compound	symmetry	case	functional	remark	result
SiO2(0001) (α-quartz, bare, siloxane termination)	-	reaction H2 → H* + H* (dissociative adsorption), cell area 1.44 nm²	RPBE//r²SCAN+rVV10	not checked against measurements; another bond may react more easily; may be largely strain	reaction energy ΔE (separated reactants → product) 2.61 eV
rhombohedral lanthanum aluminate	R-3c, no. 167	N_O-Hf_Al associate, charge 0, C1 symmetry, further mode above the host's phonon bands: the only one, largest on an O with 1 Al, 1 Hf and 2 La as neighbours	r²SCAN	the structure changed as it relaxed	harmonic wavenumber 832 cm-1
α-alumina	R-3c, no. 167	V_Al-Ga_Al associate, charge 0, spin 3/2, about C1 symmetry, nucleus: O with 3 Al at 1.87 to 1.94 Å, 3.23 Å from the atom with the most spin	HSE06	a state with opposed spins is lower; the ground state is unsure	p contribution to the site's PAW-sphere spin magnetisation 0.640 electrons
In-Zn-O in the amorphous phase (In:Zn at. ratio 5:1)	-	O atom (bonded to 4 In at 2.08 to 2.24 Å), defect-free, melt-quenched sample 3	r²SCAN with semicore states	such values missed their lab check; a learned potential made the glass	C_Q (e²qQ/h) of ¹⁷O 1.08 MHz
Ti2AlN	P63/mmc	Cd migration by the vacancy mechanism, on Al's site, paired with a vacancy of Al	RPBE on r²SCAN geometries	not checked against measurements	E_b(solute–vacancy), with E_b > 0 for attraction 0.05 eV
Ti on Si's site near the interface of pseudomorphic Si0.75Ge0.25 on Si(001)	-	2.0 Å on the Si side of interface 1, site bonded to 4 Si atoms	r²SCAN	one site in one model; shallow levels aren't counted	stable charge state q at E_F = E_V (Si0.75Ge0.25) 0.00 e; stable charge state at the CBM of Si0.75Ge0.25 -1 e
monoclinic hafnium oxide	-	N_O-Ba_Hf associate, minimum-energy configuration at every charge state	r²SCAN	the supercell may bias an open shell's anisotropy; not checked against measurements	lowest principal value of the defect elastic dipole, q = +2, Fermi energy at the valence-band maximum (expansion positive) 11.9 eV; middle eigenvalue of the elastic dipole tensor, charge state +2, E_F at the valence band maximum (positive for lattice expansion) 23.4 eV; highest principal component of the elastic dipole tensor, P_max (charge state +2, Fermi level at the valence band maximum, positive for expansion of the host) 30.8 eV
Si at the coincidence interface of Rh(111) with Ti(0001)	-	one solute atom per 1.00 nm², matched at 16:13 surface cells, rotated by 13.9°, Ti strained by 1.6% and 1.6%	PBEsol	the same calculation in r2SCAN missed its lab check; an idealized interface, with no sites tried inside the Ti; a lower structure may exist; the conductor would break within itself first	Rice-Wang strengthening energy per solute atom (positive = strengthening, negative = embrittling), solute remaining on the Ti surface 1.03 eV
wurtzite AlN	P63mc	Li on Al's site next to a vacancy of N, charge -2, spin 1/2, about Cs symmetry, nucleus: N with 3 Al at 1.83 Å and 1 Li at 2.02 Å, 4.87 Å from the atom with the most spin	r²SCAN on HSE06 geometries	in a test radical the isotropic part was over 25% off the all-electron value	¹⁴N isotropic hyperfine coupling constant 3.37 MHz; dipolar hyperfine coupling T of ¹⁴N (A∥ = A_iso + 2T) 0.28 MHz
gallium nitride (GaN)	-	Mn_Ga-Li_Ga associate, charge +1, spin 1/2, about Cs symmetry, nucleus: Ga with 4 N at 1.93 to 1.95 Å, 5.19 Å from the atom with the most spin	r²SCAN on HSE06 geometries	the ground state is unsure; may not be the lowest state of this charge; may be spin-contaminated; the isotropic part lacks core polarization; in a test radical the isotropic part was over 25% off the all-electron value	Fermi contact term for ⁶⁹Ga 97.6 MHz; dipolar hyperfine coupling T(⁶⁹Ga) (A∥ = A_iso + 2T) -1.11 MHz
ligand-exchange equilibrium [NbO(C3H2O4)(OH)(H2O)2] + C3H4O4 ⇌ [NbO(C3H2O4)(C3H3O4)(H2O)2] + H2O in water	-	ligand, in any protonation state: malonate	PBE0-D3(BJ)/SMD//B3LYP-D4 with 12 explicit outer waters	not checked against measurements, and ωB97M-V/SMD's mean absolute error on binding constants is 2.5 log units	common logarithm of the reaction equilibrium constant at 25 °C -1.3
a shorted capacitor of polar (Pca21) ZrO2 (001) between Ta-ended TaC(111) electrodes	-	8 cation planes thick, rock-salt TaC strained to fit the film, abrupt single-domain model, polarization counted from cubic fluorite	PBEsol on r²SCAN+rVV10 geometries	not checked against measurements	out-of-plane electric field in the film (negative when opposite to the polarization) 4.1 MV/cm
Ru(0001), with a quarter layer of O in hcp hollows (2×2)	-	N atom (bonded to 2 C and Hf; N-C 1.40 to 1.46 Å, N-Hf 2.11 Å; one of 3 alike) of intact adsorbed Hf(NEt2)4, coverage 0.57 per nm²	PBEsol ΔSCF on r²SCAN+rVV10 geometries	its lab check passed, but had no case like this	BE(N 1s) relative to the Fermi edge with single-line experimental calibration 397.43 eV
HfO2 on SiO2 (both amorphous)	-	O atom (bonded to 1 Si at 1.61 Å and 1 Hf at 1.99 Å with an angle of 133°; 3.3 Å from the defect's centre; 0.7 Å into the amorphous SiO2 from the interface) at interstitial H (charge -1; 2.3 Å into the amorphous SiO2 from the interface) in a stack	PBEsol ΔSCF on HSE06 geometries	atoms' shifts narrowly missed their lab check; one small model of the interface; includes this model's interface dipole	O 1s core-level shift with respect to the mean binding energy in the interior of a-HfO2 without the defect -0.36 eV; initial-state part of ΔE_B(O 1s) w.r.t. the mean E_B of interior sites in amorphous HfO2 with the defect absent -1.09 eV; total minus initial-state O 1s BE shift, both measured from the mean line inside the amorphous HfO2 with the defect absent 0.73 eV
ruthenium monosilicide (RuSi)	Pm-3m, no. 221	K_Si defect	PBEsol on r²SCAN geometries	not checked against measurements; may not be converged with the cell's size	dissolution energy of K with elemental bulk K and Si as reference states 4.91 eV
rhombohedral barium titanate	-	Fe_i defect	HSE06	a lower state may be missing; this method missed its lab check on levels	ZPL position for hole capture by a center of charge +2 2.74 eV; d_FC (hole capture, initial charge state +2) 1.24 eV; ⟨ħω⟩ (h⁺ capture, initial q = +2) 66 meV; Huang–Rhys factor S (lower bound, hole capture, q = +2) 18.7; classical energy barrier for hole capture by multiphonon emission at charge +2 0.45 eV; PL peak position for radiative hole capture by the +2 charge state 1.49 eV